{"formula": "Ga3Pt5", "sg": "No. 65", "case": "neutral Pt vacancy (next to 6 Ga and 6 Pt), supercell of 32 atoms, under gallium-rich conditions", "xc": "r²SCAN", "defect formation energy [eV]": 0.23}
{"formula": "MoN4TaW2", "sg": "No. 156", "case": "neutral Mo on the W site (site 1 of 2), 32-atom supercell, referenced to the pure elements", "xc": "LDA", "remark": "doubtful: it includes the strain energy of another functional's geometry", "defect formation energy [eV]": -0.24}
{"formula": "Ga4P2SbAs", "sg": "I-4", "case": "neutral As vacancy, 40-atom cell, from the pure elements", "xc": "PET-MAD-S 1.6 (machine-learned potential)", "defect formation energy [eV]": 3.65}
{"formula": "ordered Zr0.5Ti0.5O2", "sg": "No. 26", "case": "neutral O vacancy (next to 1 Ti and 2 Zr), 24-atom supercell, referenced to the pure elements", "xc": "PBEsol", "defect formation energy [eV]": 5.73}
{"formula": "ScTaO4", "sg": "Cmmm", "case": "neutral Sc-on-Ta antisite, 24-atom cell, from the pure elements", "xc": "PBE", "defect formation energy [eV]": 3.22}
{"formula": "Ga5Al3N8", "sg": "P3m1", "case": "neutral Ga vacancy (site 5 of 5), 48-atom cell, from the pure elements", "xc": "PET-OMat-S (machine-learned potential)", "defect formation energy [eV]": 6.98}
{"formula": "Cd3Hg3Se2Te4", "sg": "P1", "case": "neutral Te vacancy (next to 3 Cd and 1 Hg), 24-atom cell, from the pure elements", "xc": "r2SCAN+D3(BJ)", "remark": "doubtful: it includes the strain energy of another functional's geometry", "defect formation energy [eV]": 1.83}
{"formula": "GaTe", "case": "neutral Te vacancy in a sheet, supercell of 36 atoms, under tellurium-rich conditions", "xc": "PET-OMat-S (machine-learned potential)", "defect formation energy [eV]": 2.44}
{"formula": "ordered MoS0.5Se1.5", "sg": "No. 44", "case": "neutral Mo vacancy (next to 4 S and 2 Se), 24-atom supercell, referenced to the pure elements", "xc": "rev-vdW-DF2", "defect formation energy [eV]": 6.01}
{"formula": "PbSb2O6", "sg": "P-31m", "case": "neutral Sb vacancy, 27-atom cell, from the pure elements", "xc": "PBE", "remark": "doubtful", "defect formation energy [eV]": 11.72}
{"formula": "Zr2CO", "sg": "R-3m", "case": "neutral C vacancy, 28-atom cell, from the pure elements", "xc": "PBEsol", "defect formation energy [eV]": 2.84}
{"formula": "HfN3TiZr", "sg": "No. 156", "case": "neutral interstitial N, +1.5% biaxial (0001) strain, 24-atom supercell, elemental reference states", "xc": "LDA", "remark": "doubtful: it includes the strain energy of another functional's geometry", "defect formation energy [eV]": 2.39}
{"formula": "hexagonal HgO", "case": "neutral Hg vacancy, supercell of 24 atoms, under oxygen-rich conditions", "xc": "MACE-MPA-0 (machine-learned potential)", "remark": "doubtful: it includes the strain energy of another functional's geometry", "defect formation energy [eV]": 1.33}
{"formula": "PdPtSi", "sg": "No. 157", "case": "neutral Si vacancy (next to 6 Pd and 3 Pt), 27-atom supercell, referenced to the pure elements", "xc": "PET-OMat-S (machine-learned potential)", "defect formation energy [eV]": 2.48}
{"formula": "Ge2Si", "sg": "No. 156", "case": "neutral Si vacancy (site 4 of 4), supercell of 48 atoms, under germanium-rich conditions", "xc": "SCAN", "remark": "doubtful: it includes the strain energy of another functional's geometry", "defect formation energy [eV]": 2.58}
{"formula": "alpha′-Ag3In", "sg": "Pm-3m", "case": "neutral In interstitial, 32-atom cell, In-rich", "xc": "PBE", "defect formation energy [eV]": 1.90}